Simulation summary

With DFT-r2SCAN, we obtain for ZrAu2Al2 (space group P4/nmm) a calculated band-gap energy (incl. SOC) of 0.00 eV. Calculations on Rb4PbU3S12 (space group Im-3m) with r2SCAN+rVV10 yield a calculated band-gap energy (incl. SOC) of 0.36 eV. With r2SCAN+rVV10, we obtain for Ba3Pt4Sb4 (space group Immm) a calculated band-gap energy (incl. SOC) of 0.00 eV. Calculations on Pd2GaTe3 (space group P-3m1) with r2SCAN+rVV10 yield a calculated band-gap energy (incl. SOC) of 0.00 eV. With DFT-r2SCAN, we obtain for LaTa2Ir2 (space group I4/mmm) a calculated band-gap energy (incl. SOC) of 0.00 eV. With DFT-r2SCAN, we obtain for Mg3PtSn (space group C2/m) a calculated band-gap energy (incl. SOC) of 0.00 eV. With DFT-HSE06, we obtain for In3GeO6 (space group Cmc21) a calculated band-gap energy (incl. SOC) of 0.00 eV. Calculations on La5Pb3Sb (space group P63/mcm) with DFT-HSE06 yield a calculated band-gap energy (incl. SOC) of 0.00 eV. With DFT-r2SCAN, we obtain for MgHfPt2Al2 (space group P-3m1) a calculated band-gap energy (incl. SOC) of 0.00 eV. Calculations on Pd8Te2S (space group C2/m) with DFT-r2SCAN yield a calculated band-gap energy (incl. SOC) of 0.00 eV. With DFT-HSE06, we obtain for Bi2Cu4S5 (space group R-3m) a calculated band-gap energy (incl. SOC) of 0.00 eV. Calculations on Sr2CuAuAs2 (space group P-6m2) with DFT-HSE06 yield a calculated band-gap energy (incl. SOC) of 0.00 eV.